{"compound": "cubic antiperovskite Sr3BiN", "method": "r2SCAN with spin-orbit coupling", "r²SCAN spin-splitting energy ΔE at the VBM [meV]": 0.000, "αR (VBM, r2SCAN) [eV Å]": 0.00, "r²SCAN spin-splitting energy ΔE at the CBM [meV]": 0.000, "CBM Rashba splitting parameter calculated with r²SCAN [eV Å]": 0.00, "valley splitting Δv of the valence band edge at the r²SCAN level [meV]": 0.000}